## Rh₃ScGe₂ (P3̄m1, trigonal)
r²SCAN results
shear modulus: 42 GPa
Young's modulus: 115 GPa

## CuLaSrO₄ (I4mm, tetragonal)
r²SCAN results
shear modulus: 79 GPa
Young's modulus: 201 GPa

## VRe3C2 (P63/mmc)
GGA-PBEsol results
shear modulus: 232 GPa
Young's modulus: 579 GPa

## W3SbSe5 (Cm)
r2SCAN+rVV10 results
shear modulus: 33 GPa
Young's modulus: 80 GPa

## magnesia (P6₃/mmc, hexagonal)
r²SCAN results
shear modulus: 120 GPa
Young's modulus: 290 GPa
experiment: MgO (Fm-3m): shear modulus = 128 GPa, Young's modulus = 300 GPa (298 K)

## Mg₃TeSe₂ (Cmcm, orthorhombic)
r2SCAN+rVV10 results
shear modulus: 33 GPa
Young's modulus: 83 GPa

## AuPdMo₄ (P2/m, monoclinic)
r²SCAN results
shear modulus: 84 GPa
Young's modulus: 224 GPa

## phosphorus(V) oxide (C2/c, monoclinic)
r²SCAN results
shear modulus: 103 GPa
Young's modulus: 260 GPa
experiment: P2O5 (amorphous): shear modulus = 12.1 GPa, Young's modulus = 31.3 GPa (293 K)

## Rb2KGaO(O2)2 (P-1)
r²SCAN results
shear modulus: 18 GPa
Young's modulus: 46 GPa

## HfP₂S₆ (R3, rhombohedral)
r²SCAN results
shear modulus: 10 GPa
Young's modulus: 25 GPa

## TiCoGa4Si (P4/mmm)
r²SCAN results
shear modulus: 46 GPa
Young's modulus: 123 GPa

## Ni₂₃Y₆ (R3m, rhombohedral)
r²SCAN results
shear modulus: 62 GPa
Young's modulus: 163 GPa

## pure-silica chabazite (silicon dioxide) (R3̄m, rhombohedral)
r2SCAN+rVV10 results
shear modulus: 13 GPa
Young's modulus: 37 GPa
experiment: SiO2 (amorphous, glass): shear modulus = 31 GPa; SiO2 (quartz, P3121): Young's modulus = 76 GPa (single crystal, whisker, along whisker axis)

## TlSr2RhNb2O9 (P-3m1)
r²SCAN results
shear modulus: 99 GPa
Young's modulus: 252 GPa

## Rh₄CaAs₂ (P4₂/mnm, tetragonal)
r²SCAN results
shear modulus: 61 GPa
Young's modulus: 163 GPa

## magnesium sulphide (P4mm, tetragonal)
r²SCAN results
shear modulus: 48 GPa
Young's modulus: 118 GPa